Computed values

gaseous Ti(SiMe3)4 by PBE0-D3(BJ) → shortest Ti–Si bond distance between the central atom and a ligand 2.419 Å, max. Ti-Si bond length (central atom to ligand) 2.682 Å, q$_{IAO}$ of the central Ti 0.79 e, QTAIM atomic charge q(Ti) at the central atom 1.30 e
Ti substituting for Si at the (131) twin boundary in C54 TiSi2, 2.74 solute atoms per nm², with a the shortest axis and c the longest by DFT (r2SCAN) → shortest Ti–Si interatomic distance 2.51 Å, nearest-neighbor Ti-Ti distance (shortest) 2.81 Å, QTAIM (Bader) atomic charge of the Ti solute 1.15 e, GB expansion along the plane normal, referenced to the clean GB 0.15 Å